| Compound | System | Theory | Remark | Result |
|---|---|---|---|---|
| amorphous Ga-Zn oxide (Ga:Zn = 1:2) | Zn atom (bonded to 4 O at 1.93 to 1.99 Å), defect-free, quenched sample 3 | HSE06 on r²SCAN geometries | such values missed their lab check; a learned potential made the glass | ⁶⁷Zn quadrupolar coupling constant C_Q -17.1 MHz |
| non-crystalline Ga-Zn oxide of metal composition Ga:Zn = 1:1 | Zn atom (bonded to 4 O; 3.71 Å from the defect) at an O vacancy with one H 2.2 Å away (charge -1; as H on metal; the missing O was bonded to 1 Ga and 3 Zn; the metals nearest to the vacant site are Zn at 1.5 Å, Zn at 1.9 Å, Zn at 2.1 Å, Ga at 2.3 Å and Ga at 3.4 Å) | r2SCAN | such values missed their lab check; a learned potential made the glass; the structure isn't a minimum in HSE06; metals trap two of the electrons; the sign means little, as η is near 1 | ⁶⁷Zn quadrupolar coupling constant C_Q 13.5 MHz; asymmetry parameter of the nuclear quadrupole interaction 0.97 |
| non-crystalline In-Zn oxide of metal composition In:Zn = 1:2 | Zn atom (bonded to 3 O; to 4 O without the defect; 1.91 Å from the defect) at an O vacancy (charge 0; the missing O was bonded to 2 In and 2 Zn; nearest metals In at 1.5 Å, Zn at 1.9 Å, Zn at 2.4 Å, In at 2.5 Å and Zn at 2.9 Å) | r2SCAN | such values missed their lab check; a learned potential made the glass; includes a lasting rearrangement of the glass | ⁶⁷Zn quadrupolar coupling constant C_Q 14.4 MHz; asymmetry parameter of the nuclear quadrupole interaction 0.52 |
| non-crystalline Ga-Zn oxide of metal composition Ga:Zn = 1:5 | Zn atom (bonded to 4 O; to 5 O without the defect; 3.17 Å from the defect) at an O vacancy holding two H (charge +2; as one H on metal and a hydroxyl; the missing O was bonded to 1 Ga and 3 Zn; nearest metals Ga at 1.7 Å, Zn at 2.1 Å, Zn at 2.1 Å, Zn at 2.3 Å and Zn at 3.4 Å) | HSE06 on r²SCAN geometries | such values missed their lab check; a learned potential made the glass | ⁶⁷Zn quadrupolar coupling constant C_Q -16.8 MHz |
| amorphous oxide with a metal composition of In:Ga:Zn = 1:1:4 | Zn atom (bonded to 4 O at 1.90 to 2.09 Å), defect-free, quenched sample 6 | r2SCAN | such values missed their lab check; a learned potential made the glass | ⁶⁷Zn quadrupolar coupling constant C_Q 40.8 MHz; asymmetry parameter of the nuclear quadrupole interaction 0.11 |
| non-crystalline Ga-Zn oxide of metal composition Ga:Zn = 2:1 | Zn atom (bonded to 4 O; 3.40 Å from the defect) at interstitial H (charge -1; as H on metal; nearest metals Ga at 1.6 Å, Zn at 1.8 Å, Ga at 3.0 Å, Ga at 3.1 Å and Ga at 3.2 Å) | LAK on r²SCAN geometries | such values missed their lab check; a learned potential made the glass; usually not the lowest form at this charge; includes a lasting rearrangement of the glass | ⁶⁷Zn quadrupolar coupling constant C_Q -34.9 MHz |
| amorphous In-Ga-Zn oxide (In:Ga:Zn = 3:1:2) | Zn atom (bonded to 4 O; 3.81 Å from the defect) at interstitial H (charge -1; as a hydroxyl; nearest metals Zn at 2.4 Å, Zn at 2.5 Å, Ga at 2.9 Å, Ga at 3.2 Å and In at 3.3 Å) | LAK on r²SCAN geometries | such values missed their lab check; a learned potential made the glass; it may ionize in a larger cell; metals trap two of the electrons, and in HSE06 such forms are almost never as stable as charge +1; includes a lasting rearrangement of the glass | ⁶⁷Zn quadrupolar coupling constant C_Q 13.8 MHz |
| amorphous In-Ga-Zn oxide (In:Ga:Zn = 2:1:3) | Zn atom (bonded to 3 O; to 4 O without the defect; 1.77 Å from the defect) at an O vacancy (charge 0; the missing O was bonded to 2 In and 2 Zn; nearest metals In at 1.6 Å, Zn at 1.8 Å, In at 2.3 Å, Zn at 2.5 Å and Zn at 3.4 Å) | HSE06 on r²SCAN geometries | such values missed their lab check; a learned potential made the glass | ⁶⁷Zn quadrupolar coupling constant C_Q 25.8 MHz |
| amorphous In-Zn oxide (In:Zn = 1:5) | Zn atom (bonded to 4 O; 3.87 Å from the defect) (the lower in coupling of 2 such) at interstitial H (charge +1; as a hydroxyl; nearest metals Zn at 2.4 Å, Zn at 2.4 Å, Zn at 2.6 Å, Zn at 2.6 Å and In at 2.7 Å) | HSE06 on r²SCAN geometries | such values missed their lab check; a learned potential made the glass; the sign means little, as η is near 1 | ⁶⁷Zn quadrupolar coupling constant C_Q -24.0 MHz |
| non-crystalline In-Zn oxide of metal composition In:Zn = 1:3 | Zn atom (bonded to 4 O at 1.95 to 1.98 Å), defect-free, quenched sample 5 | HSE06 on r²SCAN geometries | such values missed their lab check; a learned potential made the glass | ⁶⁷Zn quadrupolar coupling constant C_Q -11.0 MHz |
| amorphous oxide with a metal composition of In:Ga:Zn = 1:3:6 | Zn atom (bonded to 4 O; 3.40 Å from the defect) at interstitial H (charge +1; as a hydroxyl; nearest metals Zn at 2.3 Å, Ga at 2.5 Å, Ga at 2.6 Å, Zn at 2.7 Å and Ga at 3.1 Å) | HSE06 on r²SCAN geometries | such values missed their lab check; a learned potential made the glass | ⁶⁷Zn quadrupolar coupling constant C_Q 19.3 MHz |
| amorphous oxide with a metal composition of In:Ga:Zn = 1:2:1 | Zn atom (bonded to 3 O; to 4 O without the defect; 2.33 Å from the defect) at an O vacancy holding one H (charge +1; as H on metal; the missing O was bonded to 1 In, 1 Ga and 1 Zn; nearest metals Ga at 1.8 Å, Zn at 2.3 Å, In at 2.6 Å, Ga at 3.2 Å and Zn at 3.3 Å) | HSE06 on r²SCAN geometries | such values missed their lab check; a learned potential made the glass | ⁶⁷Zn quadrupolar coupling constant C_Q 46.2 MHz |
| amorphous In-Zn oxide (In:Zn = 2:1) | Zn atom (bonded to 4 O; 3.79 Å from the defect) at interstitial H (charge -1; as H on metal; nearest metals In at 1.8 Å, In at 2.1 Å, In at 2.4 Å, Zn at 3.0 Å and Zn at 3.1 Å) | LAK on r²SCAN geometries | such values missed their lab check; a learned potential made the glass; usually not the lowest form at this charge | ⁶⁷Zn quadrupolar coupling constant C_Q 23.5 MHz |
| non-crystalline In-Zn oxide of metal composition In:Zn = 1:1 | Zn atom (bonded to 4 O; 3.72 Å from the defect) at an O vacancy (charge +2; the missing O was bonded to 4 In; nearest metals In at 1.7 Å, In at 2.5 Å, In at 2.7 Å, In at 2.7 Å and Zn at 3.5 Å) | HSE06 on r²SCAN geometries | such values missed their lab check; a learned potential made the glass; the structure isn't a minimum in HSE06 | ⁶⁷Zn quadrupolar coupling constant C_Q -29.9 MHz |
| amorphous oxide with a metal composition of In:Ga:Zn = 1:1:2 | Zn atom (bonded to 4 O; 3.49 Å from the defect) at an O vacancy holding two H (charge +2; as one H on metal and a hydroxyl; the missing O was bonded to 2 In and 2 Zn; nearest metals Zn at 1.9 Å, In at 2.2 Å, In at 2.5 Å, Zn at 2.6 Å and Ga at 3.3 Å) | HSE06 on r²SCAN geometries | such values missed their lab check; a learned potential made the glass | ⁶⁷Zn quadrupolar coupling constant C_Q -20.5 MHz |
| non-crystalline In-Zn oxide of metal composition In:Zn = 5:1 | Zn atom (bonded to 5 O at 1.96 to 2.15 Å), defect-free, quenched sample 6 | HSE06 on r²SCAN geometries | such values missed their lab check; a learned potential made the glass; the sign means little, as η is near 1 | ⁶⁷Zn quadrupolar coupling constant C_Q 10.1 MHz |
| amorphous In-Ga-Zn oxide (In:Ga:Zn = 1:3:2) | Zn atom (bonded to 4 O and 1 H; to 4 O without the defect; 1.78 Å from the defect) at interstitial H (charge -1; as H on metal; nearest metals Ga at 1.6 Å, Zn at 1.8 Å, Ga at 3.1 Å, In at 3.2 Å and Ga at 3.3 Å) | HSE06 on r²SCAN geometries | such values missed their lab check; a learned potential made the glass; usually not the lowest form at this charge | ⁶⁷Zn quadrupolar coupling constant C_Q 14.8 MHz |